Computed values

RuBi2O6 [C2/m] was studied in DFT (PBEsol), where its DOS within ~0.4 eV of EF equals 0.336 states/eV per atom.
Cs2KVBr6 [Fm-3m] (no spin) was studied in DFT (LDA) (remark: doubtful: the average over energy may be far from the value at the Fermi level itself, and can even change the other way), where its DOS within ~0.4 eV of EF equals 0.824 states/eV per atom.